DFT-r2SCAN run on monoclinic Br1 Cl1 Cs2 O6 U2 (#6) finished: average distance from Cl to its 3 nearest neighbors = 2.990 Å, average distance from Br to its 3 nearest neighbors = 3.113 Å